Within PBEsol, Li2US3 [C2/m] is found to have an incompressibility of 44 GPa. Within PET-OMat-S (machine-learned potential), the yttrium vanadium copper oxide YV4Cu3O12 [Im-3] is found to have an incompressibility of 204 GPa. Within HSE06, Au2ZnIn3 intermetallic [Pn-3m] is found to have an incompressibility of 75 GPa. Pt3RhCo6 [P3m1] was studied in MACE-MPA-0 (machine-learned potential), where its incompressibility equals 223 GPa. Within PBEsol, the silver nickel aluminum telluride AgNi2AlTe4 [I-42m] is found to have an incompressibility of 65 GPa. Within PBEsol, Co2PtCu [Pmmm] is found to have an incompressibility of 224 GPa. the magnesium mercury sulfide MgHg2S3 [Cc] was studied in r²SCAN, where its incompressibility equals 59 GPa. Ga4GeSb2Se [I-42m] was studied in vdW-DF2, where its incompressibility equals 34 GPa.